Computed values

Formula; Symmetry; Case; Theory; Remark; Result; experiment
HfTiAg2; P4mm; (110) surface, 9.4 Å film; rev-vdW-DF2; -; electronic DOS in a window of about ±0.2 eV centered on the Fermi energy 0.838 states/eV per atom; -
trigonal Ge2As2Te5; P-3m1, trigonal; -; revTPSS; -; "theoretical width of the largest electronic gap close to EF 0.316 eV; theoretical energy gap between occupied and unoccupied states 0.316 eV"; -
AuCu3Al2; I41/amd; (001) surface, 11.5 Å film; BEEF-vdW; -; work function Φ 4.70 eV; -
trigonal Pd2AgSn2(10-10) slab; P-3m1, trigonal; t_film = 3.9 Å; MS-B86bl; -; electronic DOS in a window of about ±0.2 eV centered on the Fermi energy 0.506 states/eV per atom; -
hexagonal ZrIrAs; P-62m, hexagonal; -; DFT-PBEsol; -; ΔEf -0.89 eV per atom; -
hexagonal SrAs(11-20) slab; P-6m2, hexagonal; t_film = 9.6 Å; PET-OMat-S (machine-learned potential); -; surface energy 0.61 J m-2; -
cubic SnO2; Pa-3, cubic; substitutional Ni impurity at the Sn site, 1 out of 16; DFT (LDA); doubtful: it includes the strain energy of another functional's geometry; ΔE_sub 4.04 eV; -
hexagonal Ru2B3; P6_3/mmc, hexagonal; substitutional Ni impurity at the Ru site, 1 out of 16; BEEF-vdW; -; electronic DOS in a window of about ±0.4 eV centered on the Fermi energy 0.249 states/eV per atom; -
VSe; Cmcm; Au substituting for V, 1 in 16; PET-OMat-S (machine-learned potential); doubtful; ΔE_sub 1.36 eV; -
tetragonal TaNb2W3; P4/mmm, tetragonal; -; optB88-vdW; doubtful: it includes the strain energy of another functional's geometry; ΔEf -0.05 eV per atom; -
monoclinic Hf5TiN5; C2/m, monoclinic; neutral N vacancy (site 2 of 3), pure-element reservoirs, 33-atom supercell; hybrid DFT (HSE06); doubtful: it includes the strain energy of another functional's geometry; formation energy 3.26 eV; -
alpha-cristobalite GeO2; P41212; Ga substituting for Ge, 1 in 8; DFT (r2SCAN); -; ΔE_sub 2.32 eV; -
orthorhombic Ta4RuRh3Ga2Al2; Imm2, orthorhombic; -; DFT (r2SCAN); -; theoretical band gap Eg 0.00 eV; -
rhombohedral NiGeO3(0001) slab; R-3, rhombohedral; t_film = 4.5 Å; vdW-DF-cx; -; VBM depth below vacuum 5.22 eV; -
tetragonal RbKNa2Se2; P4mm, tetragonal; -; hybrid DFT (HSE06); -; electron band mass 0.26 m_e; -
orthorhombic TiTa2Ge6; C222, orthorhombic; -; SOGGA; -; electronic DOS in a window of about ±0.2 eV centered on the Fermi energy 0.293 states/eV per atom; -
monoclinic Ge3Bi2Te6; Cm, monoclinic; substitutional Sb impurity at the Te site (site 4 of 6), 1 out of 18; DFT (LDA); -; electronic DOS in a window of about ±0.4 eV centered on the Fermi energy 0.182 states/eV per atom; -
Cu2B2S3Se; C2; Pd substituting for Cu, 1 in 8; LC-ωPBE; -; "theoretical energy gap between occupied and unoccupied states 6.095 eV; total magnetic moment per cell 1 Bohr magnetons; largest single-site spin moment (m_max) 0.618 Bohr magnetons"; -
trigonal InSb; P3m1, trigonal; substitutional Si impurity at the Sb site, 1 out of 18; BEEF-vdW; doubtful; ΔE_sub 1.11 eV; -
rhombohedral Hf2ZnN; R-3m, rhombohedral; -; DFT (r2SCAN); -; ΔEf -1.05 eV per atom; -
orthorhombic In4Se3S; Imm2, orthorhombic; -; rVV10; -; theoretical energy gap between occupied and unoccupied states 0.000 eV; -
rhombohedral In3GaAl3N7; R3m, rhombohedral; neutral In vacancy (site 3 of 3), 42 atoms per supercell; optB88-vdW; doubtful: the moment doesn't fit the electron count, so bands are partly filled on this k-mesh; "total magnetic moment per cell 2.127 Bohr magnetons; largest single-site spin moment (m_max) 0.495 Bohr magnetons"; -
MnPdP; P4/nmm; -; DFT (r2SCAN); -; "electronic DOS in a window of about ±0.4 eV centered on the Fermi energy 0.391 states/eV per atom; spin polarisation of the electronic states near the Fermi level -31.86 %; largest single-site spin moment (m_max) 2.245 Bohr magnetons"; -
trigonal PdAu3Ag5Sn3; P3m1, trigonal; -; hybrid DFT (HSE06); -; electronic DOS in a window of about ±0.4 eV centered on the Fermi energy 0.291 states/eV per atom; -
monoclinic Pt5Te; C2/m, monoclinic; -; DFT-PBEsol; -; ΔEf 0.03 eV per atom; -
orthorhombic Ni5CuGe2; Pbam, orthorhombic; substitutional Bi impurity at the Ge site, 1 out of 8; DFT (r2SCAN); -; ΔE_sub 2.26 eV; -
tetragonal Ti4TaAl5(110) slab; P4/mmm, tetragonal; t_film = 4.0 Å; hybrid DFT (HSE06); -; theoretical band gap Eg 0.00 eV; -
tetragonal ScTi4Rh5; P4/mmm, tetragonal; neutral Ti-on-Rh antisite (site 2 of 3), pure-element reservoirs, 40-atom supercell; DFT-PBEsol; -; formation energy 1.89 eV; -
orthorhombic ZnO(100) slab; Pnma, orthorhombic; t_film = 19.8 Å; hybrid DFT (HSE06); -; CBM depth below vacuum 4.21 eV; ZnO (P63mc): electron affinity = 4.17 eV (conduction band minimum relative to vacuum)
monoclinic La3Au2As4(110) slab; C2/m, monoclinic; t_film = 7.9 Å; DFT (r2SCAN); -; work function Φ 3.90 eV; -
cubic MgLaCuGa; F-43m, cubic; neutral Ga-on-Mg antisite, pure-element reservoirs, 32-atom supercell; optPBE-vdW; doubtful: it includes the strain energy of another functional's geometry; formation energy 0.13 eV; -
rhombohedral TiSe2; R-3m, rhombohedral; two-dimensional (2D) nanosheet, 2-layer slab; rVV10; -; electronic DOS in a window of about ±0.2 eV centered on the Fermi energy 0.307 states/eV per atom; -